Q: What does r²SCAN give for monoclinic Na2Pd(SeO3)2 (C2/m)?
A: The field gradient Vzz (Na) is 1.27 ×10²¹ V/m², the field gradient's asymmetry (Na) is 0.94, the quadrupole coupling size (Na) is 3.19 MHz, the highest NQR line (Na) is 1.81 MHz, the field gradient Vzz (Se) is -34.8 ×10²¹ V/m² and the field gradient's asymmetry (Se) is 0.08.

Task: estimate the r²SCAN result for monoclinic LaIrAuSn2 (P21/m).
Answer: field gradient Vzz (La) 5.86 ×10²¹ V/m², field gradient's asymmetry (La) 0.05, quadrupole coupling size (La) 29.2 MHz and highest NQR line (La) 6.26 MHz